Computed values

KMnNpTe3 (P2_1/m) / r2SCAN+rVV10 / field gradient Vzz (K) 0.72 ×10²¹ V/m² / field gradient's asymmetry (K) 0.36 / quadrupole coupling size (K) 1.04 MHz / highest NQR line (K) 0.534 MHz / field gradient Vzz (Mn) -1.77 ×10²¹ V/m² / field gradient's asymmetry (Mn) 0.46
ZrSb(PO4)3 (R3c) / DFT-r2SCAN / field gradient Vzz (Zr) 5.04 ×10²¹ V/m² / field gradient's asymmetry (Zr) 0.00 / quadrupole coupling size (Zr) 21.4 MHz / highest NQR line (Zr) 6.43 MHz / field gradient Vzz (Sb) -0.44 ×10²¹ V/m² / field gradient's asymmetry (Sb) 0.00
BaNiSbH2 (P63/mmc) / DFT-r2SCAN / field gradient Vzz (H) 0.94 ×10²¹ V/m² / field gradient's asymmetry (H) 0.00 / quadrupole coupling size (H) 0.065 MHz / highest NQR line (H) 0.049 MHz
Ti2V2C3 (C2/m) / DFT-r2SCAN / field gradient Vzz (Ti) 3.80 ×10²¹ V/m² / field gradient's asymmetry (Ti) 0.90 / quadrupole coupling size (Ti) 22.7 MHz / highest NQR line (Ti) 4.44 MHz / field gradient Vzz (V) -5.78 ×10²¹ V/m² / field gradient's asymmetry (V) 0.49
Zn3Ni2Mn4O12 (C2/c) / r2SCAN+U / field gradient Vzz (Ni) 3.07 ×10²¹ V/m² / field gradient's asymmetry (Ni) 0.50 / quadrupole coupling size (Ni) 12.0 MHz / highest NQR line (Ni) 6.25 MHz
NaCaAlF6·H2O (P21/c) / DFT-r2SCAN / field gradient Vzz (O) -13.6 ×10²¹ V/m² / field gradient's asymmetry (O) 0.82 / quadrupole coupling size (O) 8.39 MHz / highest NQR line (O) 2.29 MHz
ScZr5 (Cmmm) / DFT-r2SCAN / field gradient Vzz (Sc) 0.24 ×10²¹ V/m² / field gradient's asymmetry (Sc) 0.56 / quadrupole coupling size (Sc) 1.29 MHz / highest NQR line (Sc) 0.268 MHz
Y2AuGa (P2_1/m) / DFT-r2SCAN / field gradient Vzz (Ga) -3.06 ×10²¹ V/m² / field gradient's asymmetry (Ga) 0.98 / quadrupole coupling size (Ga) 12.6 MHz / highest NQR line (Ga) 7.26 MHz
Ba2Cu4SnSb3 (P-4m2) / DFT-r2SCAN / field gradient Vzz (Ba) 3.47 ×10²¹ V/m² / field gradient's asymmetry (Ba) 0.47 / quadrupole coupling size (Ba) 19.8 MHz / highest NQR line (Ba) 10.3 MHz / field gradient Vzz (Sn) -26.6 ×10²¹ V/m² / field gradient's asymmetry (Sn) 0.00
Y2Rh5Zn2Sb (P4/mbm) / DFT-r2SCAN / field gradient Vzz (Y) -5.32 ×10²¹ V/m² / field gradient's asymmetry (Y) 0.04 / field gradient Vzz (Zn) -4.87 ×10²¹ V/m² / field gradient's asymmetry (Zn) 0.10 / quadrupole coupling size (Zn) 14.4 MHz / highest NQR line (Zn) 4.30 MHz
ThCr2Si2-type PrCo2Si2 / DFT-r2SCAN / field gradient Vzz (Co) -3.16 ×10²¹ V/m² / field gradient's asymmetry (Co) 0.65 / quadrupole coupling size (Co) 32.1 MHz / highest NQR line (Co) 6.57 MHz / field gradient Vzz (Si) 3.31 ×10²¹ V/m² / field gradient's asymmetry (Si) 0.09
Sr2Cu2Ga3 (C2/m) / DFT-r2SCAN / field gradient Vzz (Sr) -4.03 ×10²¹ V/m² / field gradient's asymmetry (Sr) 0.38 / quadrupole coupling size (Sr) 29.7 MHz / highest NQR line (Sr) 4.90 MHz / field gradient Vzz (Cu) 5.08 ×10²¹ V/m² / field gradient's asymmetry (Cu) 0.39